First-principles data

* rhombohedral Cs₄KGdO₄ [R3]: PBE net magnetic moment 0.7 μB/atom
* monoclinic Si₂O₃I₂ [Cm]: PBE density 2.74 g/cm³, energy above competing phases 40 meV/atom, cohesive energy 4.90 eV/atom
* tetragonal bismuth phosphate [I4₁/amd]: r²SCAN density 6.43 g/cm³, energy above competing phases 33 meV/atom, cohesive energy 4.90 eV/atom; vs observed: BiPO4 (P21/m): density = 6.323 g/cm³
* rhombohedral Ba₂SeS [R3̄m]: PBE net magnetic moment 0.0 μB/atom
* Mn10Ir16P3 [P4/mmm]: r²SCAN density 15.41 g/cm³, energy above competing phases 23 meV/atom, cohesive energy 5.84 eV/atom, states at Fermi level 0.47 per eV per atom
* monoclinic Tl₂MnO₄ [C2/m], double counting: following, kelvin: 600: PBEsol+DMFT at 600 K with no U on the anions, paramagnetic paramagnet's gap by DMFT 0.0 eV, mass enhancement by DMFT 1.7, electronic heat capacity coefficient γ by DMFT, per formula unit 23.1 mJ/(mol K²), paramagnet's largest lasting local moment along one axis by DMFT 0.7 μB, largest instantaneous local moment along one axis by DMFT 1.87 μB
* cubic Fe₂AlGe [Fm3̄m]: r²SCAN largest atomic moment 1.16 μB, magnetisation 0.00 T, size of the spin polarisation at Fermi level 0.0 %, lead of parallel spins over the best other order -14.8 meV per magnetic atom
* tetragonal Fe₃BeSi₃ [I4mm]: r²SCAN density 6.28 g/cm³, energy above competing phases 17 meV/atom, cohesive energy 4.80 eV/atom, states at Fermi level 0.10 per eV per atom
* trigonal Na₂ZrBr₆ [P3̄1m]: HSE06 calculated band gap 3.8 eV
* cubic Na₂LiCuF₆ [Fm3̄m]: r²SCAN calculated least direct gap 2.05 eV
* orthorhombic BaSrHf₂O₆ [Imm2]: HSE06 calculated least direct gap 5.54 eV
* monoclinic CaBe(OH)₄ [Cc]: r²SCAN+rVV10 volume 8 Å³/atom